Simulation summary

* hydroxylated α-Al$_2$O$_3$(0001) slab carrying 15.3 bridging OH groups per square nanometer of surface, adsorbed product of the step O-H* + TiCl4 → O-TiCl3* + HCl, θ = 0.73 nm⁻²: r2SCAN on r2SCAN+rVV10 geometries (remark: the product may have lower forms) shift of the vacuum level by the adsorbate (relative to the adsorbate-free surface) 1.52 eV
* Ru(0001) (clean surface), Ru atom (bonded to 4 O, and to Ru of the surface) of intact adsorbed RuO4, θ = 0.99 nm⁻²: PBEsol ΔSCF on r2SCAN+rVV10 geometries (remark: not checked against measurements; partly dissociated, with a bond stretched by over 18%; at best metastable, as a reacted form is lower; less sure for a transition metal in a compound) core-level Ru 3d5/2 binding-energy shift (relative to Ru bonded to 4 O in gaseous RuO4, after adding the adsorbate-free surface's work function) -8.50 eV